| crystal | space group | case | theory | remark | result | observed |
|---|---|---|---|---|---|---|
| Cs2AgSbCl6 double perovskite | Fm-3m | (111) surface | r²SCAN+rVV10 | - | γ_surf 0.27 J/m2 | - |
| Ag₂HgGeS₄ | Pc | - | r²SCAN+rVV10 | - | density ρ 5.63 g/cm3; E_hull (compound itself excluded from the hull) -6 meV/atom; cohesive energy per atom 3.22 eV per atom | Ag2HgGeS4 (orthorhombic): density = 5.629 g/cm³ (calculated from X-ray cell) |
| K3Cd2SbO6 | C2/m | - | an optimally tuned hybrid (PBE-based, with a spin-orbit correction) | - | calculated E_g^dir − E_g (optimally tuned hybrid) 0.18 eV | - |
| Zr₅CuBi₃(101̄0) surface | P6₃/mcm | - | r²SCAN+rVV10 | - | γ_surf 1.27 J/m2 | - |
| RbBa₂Bi₂O₇ | I4mm | - | r2SCAN | - | intraband plasma frequency for a-axis polarisation 3.08 eV; b-axis plasma frequency 3.08 eV; Drude plasma frequency for E ∥ c 0.18 eV | - |
| Ba₃ZnO₄ | R3̄c | - | HSE06 | - | low-frequency dielectric constant 26.8 | - |
| Ba₃Co₂O₉ | R3̄c | - | r2SCAN | without scattering by spins | r2SCAN-BTE κ_l ∥ a at room temperature 2.94 W/mK; lattice thermal conductivity along the b axis at room temperature (BTE, r2SCAN) 2.94 W/mK; lattice thermal conductivity along the c axis at room temperature (BTE, r2SCAN) 2.12 W/mK; average LTC at room temperature excluding isotope scattering, from r2SCAN Boltzmann transport calculations 2.67 W/mK; max. principal κ_L (300 K, BTE, r2SCAN) 2.94 W/mK | - |
| CaBe2Ge2-type SrPd₂Sb₂ | - | - | r2SCAN | - | ratio of the two largest principal plasma energies (smaller/larger) 1; flat-surface solar absorptance 39 %; visible light transmission (VLT) at 10 nm film thickness 57 %; plasmonic quality factor −ε_1/ε_2 at 633 nm 0.87; optical reflectance for 633 nm light 62 %; reflectance difference between polarizations at 633 nm 4 points | - |